Relaxed structures from a DFT study of interstitial H near the interface of HfO2 on Ga-terminated GaAs(001)

They can include metastable forms and reference structures, such as a clean host or a free molecule. Learned potentials proposed many of the starting structures, and made any amorphous part.

A periodic cell (As40Ga48H3Hf38O87, charge +1), relaxed in r2SCAN:
216
Lattice="11.3358 0 0 0 11.3358 0 0.2078 -0.655 27.7449" pbc="T T T"
Ga 3.478 10.938 0.134
Ga 8.303 0.38 0.224
Ga 5.589 8.341 0.215
Ga 5.923 2.701 0.418
Ga 11.054 3.079 0.354
Ga 2.486 5.554 0.433
Ga 0.331 8.146 0.538
Ga 8.679 5.6 0.76
As 7.227 9.784 1.539
As 1.505 10.022 1.558
As 4.369 1.301 1.663
As 9.885 1.445 1.742
As 4.252 6.871 1.695
As 1.352 4.065 1.884
As 7.152 4.168 1.927
As 10.124 7.033 2.027
H 1.828 9.198 2.833
Ga 11.354 0.014 3.087
Ga 5.836 11.181 3.06
Ga 2.915 2.666 3.161
Ga 5.712 5.591 3.233
Ga 8.593 8.523 3.191
Ga 8.56 2.755 3.306
Ga 0.106 5.527 3.384
Ga 3.19 8.084 3.473
As 1.49 1.286 4.582
As 7.157 1.263 4.613
As 4.314 4.121 4.602
As 7.17 7.034 4.586
As 4.399 9.841 4.598
As 10.045 9.89 4.59
As 9.978 4.136 4.728
As 1.523 6.93 4.773
Ga 2.899 -0.131 6.028
Ga 5.758 2.713 6.02
Ga 8.612 -0.085 6.05
Ga 0.099 2.697 6.061
Ga 2.967 5.502 6.132
Ga 8.544 5.593 6.063
Ga 5.784 8.409 6.058
Ga 0.082 8.45 6.065
As 4.34 1.297 7.414
As 9.99 7.005 7.437
As 7.188 9.831 7.447
As 10.019 1.31 7.491
As 1.509 4.099 7.472
As 7.154 4.142 7.478
As 4.371 6.984 7.485
As 1.509 9.816 7.5
Ga 0.074 5.551 8.824
Ga 0.079 -0.105 8.935
Ga 5.759 -0.095 8.857
Ga 2.968 2.713 8.86
Ga 8.6 2.73 8.908
Ga 5.765 5.573 8.929
Ga 2.932 8.382 8.92
Ga 8.572 8.404 8.864
As 1.574 1.323 10.273
As 7.168 1.293 10.301
As 4.337 4.134 10.308
As 10.022 4.18 10.296
As 1.494 6.899 10.26
As 7.18 7.023 10.318
As 4.374 9.832 10.295
As 9.933 9.809 10.296
Ga 0.204 2.788 11.645
Ga 11.348 8.307 11.589
Ga 2.976 -0.073 11.719
Ga 5.772 2.724 11.712
Ga 8.604 5.613 11.714
Ga 8.48 -0.176 11.797
Ga 2.894 5.509 11.755
Ga 5.774 8.45 11.766
As 10.095 1.337 12.904
As 1.507 9.693 12.862
As 7.173 4.217 13.117
As 4.333 6.994 13.067
As 4.387 1.358 13.19
As 9.961 7.006 13.173
As 1.52 4.097 13.262
As 7.06 9.791 13.364
Ga 11.182 10.88 14.075
Ga 8.6 2.631 14.241
Ga 2.773 8.292 14.402
Ga 5.574 5.478 14.489
Ga 0.269 5.817 14.49
Ga 5.999 0.304 14.726
Ga 3.262 2.97 14.657
Ga 8.706 8.493 14.71
O 7.571 1.278 14.907
O 9.83 9.945 14.95
O 1.622 6.978 15.064
O 4.286 4.38 15.316
H 3.316 9.277 15.47
O 0.603 -0.156 15.738
O 9.06 2.966 16.029
O 3.137 1.988 16.17
O 5.938 6.075 16.198
O 11.125 5.41 16.257
O 8.21 7.797 16.383
O 5.852 0.779 16.536
O 10.868 8.081 16.501
O 5.463 9.084 16.811
Hf 1.695 0.882 17.046
Hf 7.855 1.451 17.008
Hf 10.501 10.165 16.954
O 0.777 2.73 17.149
Hf 1.365 6.967 17.129
O 3.434 7.232 17.138
O 8.785 -0.206 17.199
O 3.376 -0.243 17.295
Hf 10.419 3.802 17.278
Hf 4.226 5.239 17.267
Hf 6.408 7.572 17.49
O 2.195 5.113 17.622
O 1.639 8.964 17.752
Hf 3.735 9.216 17.839
Hf 9.704 7.33 17.925
Hf 4.589 1.411 18.011
O 11.397 0.253 18.195
O 4.08 3.473 18.284
O 9.25 5.303 18.289
O 9.209 2.313 18.547
O 6.599 2.052 18.593
O 5.324 6.096 18.717
O 10.297 9.153 18.757
Hf 1.972 3.536 18.858
O 0.189 6.912 18.879
O 7.893 7.831 18.923
O 2.478 1.526 18.985
O 11.266 3.868 19.19
O 5.009 8.511 19.346
O 4.953 0.129 19.465
Hf 0.879 8.967 19.66
Hf 10.594 1.125 19.837
O 2.54 7.332 20.031
O 2.734 10.066 20.011
Hf 9.623 4.711 20.177
Hf 7.66 2.124 20.296
O 8.825 0.446 20.421
Hf 4.511 6.771 20.542
O 2.274 4.588 20.575
O 0.229 10.737 20.662
O 7.712 4.124 20.829
Hf 4.877 10.016 20.811
Hf 7.922 8.066 20.868
O 0.802 1.875 21.044
Hf 2.326 0.439 21.105
O 9.725 2.749 21.069
O 9.268 6.551 21.081
O 5.024 4.766 21.289
O 6.437 6.816 21.348
O 6.765 9.699 21.353
O 11.147 5.087 21.534
Hf 1.444 6.39 21.47
O 0.457 8.18 21.514
O 9.257 9.411 21.626
O 3.505 2.175 21.712
O 6.763 1.185 21.833
O 4.367 8.352 21.967
O 4.124 -0.102 22.213
Hf 3.393 4.066 22.221
Hf 8.091 -0.359 22.28
Hf 11.259 3.121 22.435
Hf 6.673 4.965 22.407
O 3.218 6.22 22.422
Hf 11.084 9.868 22.616
O 1.621 10.771 22.749
O 9.929 0.221 23.134
Hf 10.036 6.319 23.066
O 1.632 3.894 23.216
O 7.979 6.262 23.313
Hf 4.706 1.461 23.388
O 9.907 4.249 23.537
O 0.682 6.424 23.516
O 6.353 3.081 23.572
O 10.112 8.321 23.718
Hf 4.159 7.651 23.845
O 0.345 1.986 24.026
O 5.564 5.66 24.044
O 7.759 10.278 24.126
O 3.901 3.425 24.195
O 2.996 1.116 24.539
O 6.07 8.021 24.506
O 2.285 8.309 24.509
O 4.355 9.765 24.472
Hf 2.424 10.394 24.679
O 5.926 0.704 24.813
O 11.495 10.235 24.773
Hf 10.554 0.72 25.126
Hf 1.918 2.936 25.073
O 3.339 6.141 25.233
O 9.137 2.172 25.301
Hf 7.129 2.37 25.308
O 9.602 6.3 25.28
Hf 7.391 6.539 25.259
Hf 6.215 9.859 25.272
Hf 1.393 6.593 25.391
O 7.751 4.413 25.521
Hf 9.85 4.27 25.554
O 0.61 4.59 25.584
Hf 9.866 8.814 25.604
Hf 4.748 4.707 25.67
O 7.957 8.365 26.134
O 0.513 1.801 26.458
O 11.389 7.92 26.528
O 9.588 10.687 26.484
O 5.725 3.07 26.633
O 2.451 10.572 26.635
O 3.093 3.889 26.657
O 5.851 6.264 26.686
O 7.3 0.929 27.202
O 5.151 9.295 27.161
H 8.218 5.952 27.515
O 1.769 6.341 27.524
O 10.026 3.759 27.571

A periodic cell (As40Ga48H3Hf38O87, charge -1), relaxed in r2SCAN:
216
Lattice="11.3358 0 0 0 11.3358 0 0.2078 -0.655 27.7449" pbc="T T T"
Ga 8.275 0.358 0.236
Ga 3.396 10.803 0.223
Ga 5.551 8.312 0.267
Ga 5.909 2.671 0.448
Ga 11.03 3.074 0.4
Ga 2.518 5.526 0.474
Ga 0.394 8.117 0.583
Ga 8.677 5.614 0.788
H 1.473 1.307 1.422
As 7.222 9.771 1.571
As 4.353 1.274 1.672
As 9.853 1.422 1.732
As 1.767 9.701 1.729
As 4.233 6.859 1.757
As 1.343 4.078 1.923
As 7.157 4.151 1.939
As 10.107 7.064 2.041
Ga 0.65 0.406 2.438
Ga 5.82 11.188 3.083
Ga 2.947 2.685 3.198
Ga 5.727 5.605 3.244
Ga 8.556 2.722 3.326
Ga 2.944 8.286 3.292
Ga 8.665 8.61 3.278
Ga 0.112 5.576 3.399
As 10.185 10.03 4.512
As 7.16 1.24 4.648
As 1.504 1.275 4.579
As 4.339 4.152 4.626
As 7.191 7.052 4.582
As 4.38 9.799 4.578
As 9.978 4.139 4.716
As 1.52 6.987 4.774
Ga 0.09 2.678 6.032
Ga 5.758 2.709 6.025
Ga 5.77 8.409 6.035
Ga 11.333 8.486 6.009
Ga 2.908 11.18 5.994
Ga 8.659 11.168 6.009
Ga 2.946 5.54 6.103
Ga 8.542 5.595 6.055
As 4.328 1.286 7.41
As 1.505 4.097 7.448
As 9.99 6.999 7.441
As 7.178 9.824 7.443
As 10.005 1.298 7.479
As 7.156 4.141 7.484
As 4.363 6.99 7.486
As 1.489 9.803 7.479
Ga 5.753 -0.101 8.842
Ga 2.958 2.712 8.838
Ga 0.07 5.541 8.807
Ga 8.56 8.394 8.847
Ga 0.084 -0.103 8.907
Ga 8.607 2.723 8.897
Ga 5.759 5.576 8.916
Ga 2.913 8.39 8.898
As 1.568 1.327 10.272
As 7.161 1.293 10.297
As 4.326 4.133 10.299
As 10.022 4.177 10.301
As 1.486 6.895 10.254
As 7.177 7.018 10.324
As 4.361 9.833 10.293
As 9.93 9.808 10.283
Ga 0.204 2.79 11.646
Ga 11.339 8.306 11.578
Ga 2.964 -0.074 11.712
Ga 5.767 2.732 11.698
Ga 2.883 5.505 11.743
Ga 8.606 5.609 11.717
Ga 5.761 8.446 11.748
Ga 8.477 -0.179 11.776
As 10.087 1.337 12.901
As 1.493 9.688 12.868
As 7.171 4.215 13.129
As 4.327 6.987 13.058
As 4.376 1.372 13.183
As 9.958 7.012 13.187
As 1.509 4.108 13.278
As 7.048 9.789 13.351
Ga 11.153 10.868 14.07
Ga 8.6 2.627 14.251
Ga 2.78 8.291 14.395
Ga 5.577 5.493 14.495
Ga 0.266 5.836 14.52
Ga 6.004 0.318 14.687
Ga 3.264 2.989 14.657
Ga 8.679 8.494 14.712
O 7.594 1.254 14.917
O 9.8 9.949 14.964
O 1.645 6.968 15.096
O 4.296 4.389 15.328
H 3.352 9.255 15.458
O 0.563 -0.143 15.736
O 9.038 2.968 16.05
O 3.123 2.024 16.183
O 5.937 6.098 16.208
O 11.087 5.439 16.284
O 8.212 7.806 16.401
O 5.822 0.829 16.49
O 10.9 8.109 16.51
O 5.485 9.12 16.86
Hf 1.654 0.91 17.025
Hf 7.827 1.449 17.023
Hf 10.475 10.175 16.961
O 0.765 2.759 17.129
O 3.321 -0.228 17.189
O 8.751 -0.204 17.219
Hf 1.413 7.005 17.156
O 3.48 7.26 17.203
Hf 10.402 3.815 17.29
Hf 4.231 5.246 17.279
Hf 6.388 7.577 17.531
O 2.2 5.127 17.634
O 1.68 8.982 17.791
Hf 9.72 7.322 17.909
Hf 3.778 9.313 17.91
Hf 4.552 1.377 17.967
O 11.368 0.281 18.19
O 4.076 3.463 18.283
O 9.252 5.303 18.317
O 6.548 1.969 18.64
O 9.164 2.323 18.568
O 5.348 6.043 18.738
O 10.294 9.152 18.757
Hf 1.983 3.537 18.862
O 0.202 6.924 18.88
O 7.909 7.804 18.934
O 2.477 1.513 18.964
O 4.921 -0.156 19.214
O 11.26 3.839 19.197
O 5.039 8.438 19.375
Hf 0.874 8.954 19.678
Hf 10.588 1.126 19.855
O 2.72 10.053 20.035
O 2.539 7.319 20.06
Hf 9.621 4.694 20.202
Hf 7.654 2.112 20.309
O 8.825 0.439 20.438
O 2.288 4.586 20.573
Hf 4.515 6.734 20.556
O 0.216 10.734 20.669
O 7.712 4.108 20.846
Hf 4.882 9.974 20.817
Hf 7.921 8.037 20.88
Hf 2.3 0.418 21.14
O 0.799 1.869 21.052
O 9.726 2.734 21.089
O 9.268 6.529 21.107
O 5.041 4.736 21.317
O 6.772 9.681 21.337
O 6.439 6.793 21.37
O 11.156 5.073 21.54
Hf 1.447 6.379 21.496
O 0.452 8.169 21.53
O 9.251 9.387 21.648
O 3.491 2.169 21.696
O 6.731 1.15 21.815
O 4.372 8.334 21.969
O 4.142 -0.087 22.151
Hf 3.398 4.049 22.237
Hf 8.082 -0.383 22.299
O 3.227 6.203 22.436
Hf 11.259 3.11 22.461
Hf 6.683 4.942 22.453
Hf 11.075 9.856 22.644
O 1.622 10.741 22.752
Hf 10.039 6.306 23.097
O 9.912 0.188 23.165
O 1.636 3.877 23.22
O 7.979 6.265 23.343
Hf 4.716 1.458 23.39
O 9.899 4.236 23.538
O 0.688 6.416 23.527
O 6.368 3.047 23.572
O 10.122 8.316 23.748
Hf 4.155 7.633 23.864
O 0.344 1.959 24.03
O 5.564 5.633 24.061
O 7.686 10.267 24.116
O 3.914 3.405 24.196
O 4.356 9.762 24.428
O 2.989 1.104 24.5
O 2.296 8.293 24.542
O 6.047 7.997 24.562
Hf 2.424 10.381 24.714
O 5.897 0.703 24.829
O 11.512 10.232 24.791
Hf 1.921 2.917 25.092
Hf 10.563 0.711 25.176
O 3.341 6.124 25.236
O 9.138 2.155 25.315
Hf 7.126 2.347 25.345
O 9.63 6.274 25.292
Hf 7.396 6.527 25.303
Hf 6.167 9.853 25.305
Hf 1.394 6.564 25.424
O 7.756 4.391 25.516
Hf 9.854 4.245 25.577
O 0.613 4.56 25.561
Hf 9.897 8.792 25.646
Hf 4.749 4.698 25.706
O 7.993 8.338 26.135
O 0.501 1.813 26.47
O 9.573 10.67 26.48
O 11.424 7.911 26.561
O 2.527 10.615 26.621
O 5.727 3.064 26.651
O 3.091 3.865 26.658
O 5.851 6.233 26.7
O 7.284 0.917 27.182
O 5.134 9.249 27.159
H 8.209 5.932 27.502
O 1.748 6.255 27.507
O 10.037 3.793 27.576

A periodic cell (As40Ga48H3Hf38O87, charge -1), relaxed in r2SCAN:
216
Lattice="11.3358 0 0 0 11.3358 0 0.2078 -0.655 27.7449" pbc="T T T"
Ga 3.372 10.786 0.212
Ga 8.299 0.376 0.25
Ga 5.52 8.284 0.267
Ga 11.019 3.045 0.386
Ga 5.878 2.671 0.472
Ga 2.487 5.541 0.489
Ga 0.398 8.16 0.588
Ga 8.659 5.572 0.782
As 7.216 9.751 1.541
As 4.419 1.128 1.638
H 4.154 3.947 1.589
As 9.941 1.356 1.771
As 4.199 6.883 1.778
As 1.652 9.827 1.776
As 1.238 4.109 1.896
As 7.148 4.142 1.959
As 10.112 7.031 2.008
Ga 3.297 3.051 2.684
Ga 5.82 11.095 3.105
Ga 0.202 -0.012 3.162
Ga 8.626 8.542 3.185
Ga 8.595 2.723 3.297
Ga 5.715 5.617 3.26
Ga 2.912 8.355 3.252
Ga 0.051 5.557 3.432
As 1.658 1.454 4.466
As 7.157 1.246 4.604
As 4.341 4.156 4.644
As 7.194 7.062 4.591
As 4.348 9.797 4.613
As 10.078 9.906 4.593
As 1.534 6.976 4.731
As 9.969 4.111 4.761
Ga 2.87 -0.069 5.95
Ga 8.621 -0.085 6.041
Ga 0.163 2.645 5.998
Ga 5.759 2.704 6.015
Ga 5.759 8.411 6.04
Ga 2.943 5.54 6.1
Ga 8.538 5.593 6.062
Ga 0.087 8.437 6.052
As 4.335 1.29 7.411
As 9.991 7.003 7.444
As 7.182 9.829 7.439
As 10.036 1.32 7.476
As 1.504 4.107 7.451
As 7.15 4.141 7.485
As 4.364 6.987 7.489
As 1.516 9.838 7.473
Ga 5.758 -0.09 8.842
Ga 2.969 2.725 8.832
Ga 0.077 5.545 8.812
Ga 0.082 -0.107 8.909
Ga 8.614 2.732 8.891
Ga 5.755 5.572 8.921
Ga 2.924 8.401 8.894
Ga 8.566 8.405 8.851
As 1.573 1.331 10.263
As 7.171 1.298 10.295
As 4.329 4.136 10.309
As 10.026 4.182 10.303
As 1.492 6.906 10.253
As 7.18 7.02 10.319
As 4.37 9.837 10.293
As 9.934 9.811 10.29
Ga 0.209 2.79 11.644
Ga 11.345 8.309 11.583
Ga 2.966 -0.07 11.707
Ga 5.773 2.733 11.7
Ga 2.885 5.511 11.745
Ga 8.608 5.612 11.717
Ga 8.479 -0.174 11.781
Ga 5.766 8.447 11.75
As 10.093 1.339 12.905
As 1.5 9.692 12.87
As 7.174 4.218 13.131
As 4.331 6.988 13.062
As 4.381 1.372 13.181
As 9.96 7.012 13.187
As 1.512 4.108 13.275
As 7.052 9.788 13.354
Ga 11.157 10.867 14.072
Ga 8.602 2.627 14.253
Ga 2.781 8.29 14.399
Ga 5.577 5.49 14.498
Ga 0.267 5.831 14.519
Ga 6.004 0.316 14.688
Ga 3.264 2.983 14.656
Ga 8.681 8.49 14.717
O 7.592 1.256 14.916
O 9.804 9.944 14.963
O 1.645 6.966 15.095
O 4.295 4.384 15.327
H 3.351 9.253 15.463
O 0.566 -0.151 15.739
O 9.039 2.964 16.053
O 3.123 2.012 16.178
O 5.938 6.089 16.212
O 11.092 5.429 16.283
O 8.21 7.803 16.404
O 5.823 0.819 16.492
O 10.896 8.1 16.51
O 5.483 9.111 16.864
Hf 1.656 0.903 17.028
Hf 7.829 1.442 17.023
Hf 10.477 10.167 16.962
O 0.767 2.752 17.133
O 3.322 -0.237 17.195
O 8.754 -0.211 17.215
Hf 1.411 6.996 17.157
O 3.478 7.251 17.203
Hf 10.404 3.809 17.292
Hf 4.229 5.236 17.282
Hf 6.385 7.569 17.536
O 2.198 5.119 17.641
O 1.679 8.972 17.793
Hf 9.717 7.316 17.914
Hf 3.776 9.303 17.913
Hf 4.554 1.365 17.971
O 11.368 0.273 18.191
O 4.074 3.452 18.283
O 9.252 5.295 18.318
O 6.548 1.96 18.64
O 9.165 2.315 18.569
O 5.345 6.031 18.741
O 10.294 9.145 18.758
Hf 1.982 3.528 18.869
O 0.199 6.916 18.88
O 7.905 7.793 18.939
O 2.478 1.505 18.969
O 4.921 -0.163 19.222
O 11.259 3.833 19.2
O 5.035 8.426 19.378
Hf 0.874 8.941 19.68
Hf 10.586 1.113 19.857
O 2.719 10.04 20.039
O 2.533 7.303 20.064
Hf 9.615 4.682 20.204
Hf 7.653 2.099 20.311
O 8.823 0.424 20.434
O 2.284 4.568 20.585
Hf 4.511 6.719 20.561
O 0.215 10.721 20.669
Hf 4.876 9.962 20.823
O 7.708 4.093 20.852
Hf 7.911 8.018 20.887
Hf 2.298 0.406 21.146
O 0.797 1.857 21.054
O 9.724 2.721 21.09
O 9.265 6.516 21.109
O 5.032 4.716 21.322
O 6.765 9.665 21.345
O 6.43 6.772 21.377
O 11.15 5.06 21.543
Hf 1.441 6.364 21.503
O 0.45 8.156 21.531
O 9.245 9.372 21.643
O 3.48 2.152 21.718
O 6.734 1.135 21.813
O 4.362 8.321 21.97
O 4.14 -0.101 22.161
Hf 8.078 -0.396 22.296
Hf 3.393 4.034 22.253
O 3.223 6.189 22.439
Hf 11.257 3.099 22.462
Hf 6.671 4.913 22.463
Hf 11.068 9.838 22.642
O 1.616 10.73 22.756
Hf 10.031 6.291 23.101
O 9.909 0.176 23.155
O 1.626 3.875 23.234
O 7.969 6.237 23.342
Hf 4.709 1.439 23.413
O 9.899 4.221 23.543
O 0.678 6.405 23.531
O 6.35 3.016 23.583
O 10.106 8.3 23.746
Hf 4.142 7.616 23.866
O 0.346 1.947 24.03
O 5.558 5.605 24.072
O 7.685 10.251 24.116
O 3.899 3.388 24.213
O 4.348 9.743 24.438
O 2.983 1.088 24.522
O 6.041 7.973 24.544
O 2.282 8.281 24.538
Hf 2.416 10.366 24.712
O 11.498 10.213 24.782
O 5.893 0.675 24.85
Hf 1.911 2.912 25.103
Hf 10.555 0.696 25.16
O 3.329 6.111 25.229
O 9.136 2.141 25.288
O 9.61 6.261 25.292
Hf 7.382 6.503 25.301
Hf 6.17 9.817 25.305
Hf 7.122 2.32 25.367
Hf 1.386 6.561 25.432
O 7.745 4.369 25.518
Hf 9.838 4.23 25.576
O 0.596 4.558 25.588
Hf 9.875 8.786 25.642
Hf 4.734 4.677 25.724
O 7.965 8.331 26.128
O 0.498 1.786 26.468
O 9.57 10.665 26.482
O 11.395 7.907 26.563
O 2.483 10.584 26.627
O 5.711 3.044 26.655
O 3.065 3.874 26.669
O 5.842 6.212 26.704
O 5.089 9.199 27.148
O 7.337 0.961 27.202
H 8.213 5.901 27.491
O 1.783 6.329 27.511
O 9.984 3.712 27.57

A periodic cell (As40Ga48H3Hf38O87, charge -1), relaxed in r2SCAN:
216
Lattice="11.3358 0 0 0 11.3358 0 0.2078 -0.655 27.7449" pbc="T T T"
Ga 8.346 0.412 0.203
Ga 5.567 8.354 0.244
Ga 3.389 10.902 0.189
Ga 5.941 2.747 0.403
Ga 11.082 3.066 0.366
Ga 2.538 5.57 0.461
Ga 0.43 8.186 0.583
Ga 8.701 5.604 0.756
As 7.319 9.806 1.434
As 4.372 1.369 1.569
As 9.955 1.396 1.749
As 4.239 6.912 1.743
As 1.708 9.852 1.763
As 1.358 4.074 1.882
As 7.174 4.179 1.935
As 10.145 7.04 2
Ga 5.867 11.214 2.874
Ga 2.953 2.681 3.138
Ga 0.146 11.261 3.095
Ga 5.71 5.622 3.233
Ga 8.627 8.552 3.152
Ga 8.559 2.699 3.297
Ga 2.866 8.298 3.254
Ga 0.037 5.477 3.396
H 4.874 10.264 3.573
As 7.119 1.222 4.561
As 1.512 1.32 4.58
As 4.318 4.143 4.603
As 7.185 7.069 4.565
As 10.068 9.887 4.595
As 9.924 4.091 4.736
As 1.456 6.886 4.692
As 3.693 9.163 5.318
Ga 8.598 -0.083 6.017
Ga 5.757 2.7 5.99
Ga 2.867 -0.09 6.069
Ga 0.091 2.697 6.058
Ga 2.94 5.558 6.095
Ga 8.524 5.598 6.052
Ga 0.103 8.411 6.056
Ga 5.784 8.375 6.083
As 4.337 1.318 7.432
As 9.973 7 7.444
As 7.188 9.828 7.443
As 10 1.298 7.492
As 1.51 4.11 7.458
As 7.138 4.127 7.479
As 4.393 6.914 7.545
As 1.432 9.845 7.554
Ga 5.75 -0.1 8.845
Ga 11.4 5.543 8.815
Ga 2.945 2.716 8.863
Ga 8.59 2.723 8.891
Ga 2.915 8.376 8.87
Ga 8.547 8.391 8.866
Ga 11.335 -0.139 8.972
Ga 5.726 5.492 8.97
As 1.538 1.314 10.271
As 7.156 1.285 10.307
As 10.012 4.172 10.297
As 1.484 6.896 10.257
As 7.155 6.995 10.321
As 4.357 9.822 10.284
As 9.875 9.787 10.347
As 4.307 4.085 10.368
Ga 0.193 2.785 11.646
Ga 11.334 8.292 11.589
Ga 2.959 -0.079 11.697
Ga 5.756 2.689 11.736
Ga 8.595 5.607 11.709
Ga 8.443 -0.185 11.815
Ga 2.871 5.506 11.76
Ga 5.757 8.44 11.752
As 10.077 1.332 12.906
As 1.494 9.688 12.86
As 7.163 4.21 13.122
As 4.319 6.992 13.072
As 4.368 1.33 13.214
As 9.95 6.994 13.186
As 1.504 4.092 13.282
As 7.032 9.778 13.381
Ga 11.171 10.879 14.069
Ga 8.591 2.63 14.243
Ga 2.763 8.296 14.396
Ga 5.571 5.482 14.487
Ga 0.261 5.816 14.501
Ga 5.99 0.289 14.738
Ga 3.262 2.972 14.658
Ga 8.695 8.492 14.705
O 7.558 1.28 14.92
O 9.822 9.944 14.957
O 1.62 6.974 15.074
O 4.291 4.379 15.327
H 3.301 9.267 15.484
O 0.599 -0.152 15.735
O 9.053 2.97 16.035
O 3.141 2.005 16.188
O 5.937 6.085 16.201
O 11.115 5.424 16.277
O 8.211 7.8 16.39
O 5.851 0.776 16.549
O 10.873 8.089 16.503
O 5.465 9.091 16.818
Hf 1.692 0.89 17.039
Hf 7.851 1.454 17.012
Hf 10.5 10.168 16.952
O 0.772 2.734 17.145
Hf 1.37 6.971 17.132
O 8.784 -0.201 17.205
O 3.44 7.236 17.154
O 3.369 -0.238 17.284
Hf 10.415 3.804 17.284
Hf 4.229 5.244 17.271
Hf 6.406 7.578 17.499
O 2.197 5.114 17.619
O 1.642 8.968 17.754
Hf 3.735 9.227 17.847
Hf 9.707 7.33 17.921
Hf 4.585 1.417 18.008
O 11.397 0.261 18.19
O 4.086 3.482 18.294
O 9.248 5.305 18.298
O 9.213 2.32 18.547
O 6.599 2.06 18.602
O 5.333 6.094 18.721
O 10.298 9.155 18.755
Hf 1.978 3.543 18.864
O 0.192 6.917 18.879
O 7.899 7.828 18.926
O 2.482 1.531 18.976
O 11.274 3.876 19.189
O 5.017 8.508 19.344
O 4.951 0.113 19.44
Hf 0.882 8.97 19.662
Hf 10.603 1.131 19.838
O 2.548 7.34 20.035
O 2.739 10.07 20.002
Hf 9.634 4.721 20.187
Hf 7.671 2.136 20.298
O 8.834 0.455 20.414
O 2.296 4.601 20.568
Hf 4.523 6.772 20.551
O 0.228 10.742 20.652
O 7.728 4.133 20.834
Hf 4.888 10.017 20.81
Hf 7.935 8.065 20.872
O 0.818 1.886 21.032
Hf 2.342 0.451 21.1
O 9.74 2.755 21.07
O 9.283 6.555 21.084
O 5.052 4.772 21.292
O 6.782 9.708 21.318
O 6.447 6.826 21.352
O 11.168 5.099 21.528
Hf 1.461 6.397 21.481
O 0.465 8.185 21.513
O 9.265 9.411 21.632
O 3.518 2.189 21.692
O 6.767 1.186 21.819
O 4.381 8.361 21.964
O 4.141 -0.085 22.194
Hf 3.419 4.073 22.223
Hf 8.096 -0.357 22.278
Hf 11.282 3.136 22.435
Hf 6.694 4.97 22.432
O 3.243 6.228 22.416
Hf 11.095 9.88 22.618
O 1.632 10.783 22.725
O 9.932 0.218 23.132
Hf 10.059 6.331 23.081
O 1.654 3.912 23.205
O 7.997 6.289 23.318
Hf 4.727 1.476 23.387
O 6.378 3.084 23.546
O 9.931 4.261 23.529
O 0.707 6.438 23.514
O 10.139 8.339 23.727
Hf 4.17 7.661 23.853
O 0.376 1.99 24.003
O 5.575 5.667 24.04
O 7.696 10.306 24.098
O 3.927 3.437 24.186
O 4.372 9.78 24.442
O 3.008 1.135 24.507
O 6.068 8.026 24.54
O 2.303 8.322 24.511
Hf 2.438 10.409 24.676
O 5.916 0.735 24.829
O 0.192 10.252 24.755
Hf 10.584 0.738 25.126
Hf 1.944 2.95 25.074
O 3.351 6.161 25.224
O 9.166 2.185 25.269
Hf 7.155 2.382 25.306
O 9.655 6.303 25.271
Hf 7.419 6.556 25.278
Hf 6.191 9.874 25.295
Hf 1.405 6.601 25.413
O 7.787 4.421 25.481
Hf 9.877 4.271 25.56
O 0.633 4.594 25.565
Hf 9.923 8.825 25.623
Hf 4.763 4.736 25.688
O 8.014 8.373 26.092
O 9.607 -0.622 26.436
O 0.532 1.819 26.439
O 5.761 3.117 26.605
O 3.11 3.902 26.648
O 11.44 7.945 26.554
O 2.481 10.62 26.596
O 5.875 6.271 26.678
O 7.35 0.989 27.178
O 5.114 9.293 27.161
H 8.249 5.913 27.452
O 1.783 6.32 27.508
O 10.043 3.742 27.56
